At the r²SCAN level, Hf₄SiN₃ in #194 shows a K_0 of 224 GPa.
According to phonons alone in r2SCAN, at 300 K, CaIn₅O₈ in #216 has an electron MFP at 300 K (r²SCAN, incl. SOC correction if any) of 3.1 nm and a phonon-limited electrical resistivity at 300 K of 162.44 uOhm cm.
According to r²SCAN, KNb7O9 in P4/mmm has a K_0 of 211 GPa.
At the PBEsol level, the (10-12) surface of Y10In3Bi3 in P-62m shows an electron work function of 3.54 eV.
According to G0W0 with spin-orbit coupling, Cd₄Te₂SeS in #121 has a calculated band gap of 1.40 eV.
At the r²SCAN level, TiIrSi in #62 shows a r2SCAN electron-phonon resistivity at 300 K in the lowest-resistivity direction of 127.49 uOhm cm.
According to r2SCAN+rVV10, corundum-type indium sulphide has a formation energy of -0.77 eV per atom. Experiment gives In2S3 (I41/amd) a formation enthalpy of -355.8 kJ/mol (298 K).
At the r²SCAN level, LaCrOS2 in Pnma shows a density of 5.09 g/cm³, an energy relative to competing phases of -26 meV/atom and a cohesive energy (E_coh) of 5.52 eV per atom.